Simulation summary

trigonal MoTiN(11-20) surface (#156), 6.0 Å thick film; PET-OMat-S (machine-learned potential); surface energy: 2.51 J/m²
ZrTiO4 (P21212), (010) surface, 10.3 Å film; revPBE (remark: doubtful: it includes the strain energy of another functional's geometry); surface energy: 0.93 J/m²
Nb4C3 (R-3m), (11-20) surface, 7.8 Å film; DFT (PBEsol); surface energy: 3.49 J/m²
NiAs-type SnCu (P63/mmc), (10-10) surface, 10.9 Å film; DFT-LDA (remark: doubtful: it includes the strain energy of another functional's geometry); surface energy: 1.13 J/m²
trigonal GaInNAs(11-20) surface (#156), 3.7 Å thick film; PET-OMat-S (machine-learned potential); surface energy: -0.08 J/m²
monoclinic ordered In0.75Al0.25As(010) surface (#8), 8.4 Å thick film; revTPSS (remark: doubtful: it includes the strain energy of another functional's geometry); surface energy: 0.49 J/m²
tetragonal Be4CdSe5(100) surface (#119), 7.4 Å thick film; MACE-MPA-0+D3(BJ) (machine-learned potential); surface energy: 0.61 J/m²
orthorhombic Zn2MgO3(010) surface (#44), 19.4 Å thick film; rigid-ion Morse (force field); surface energy: 1.28 J/m²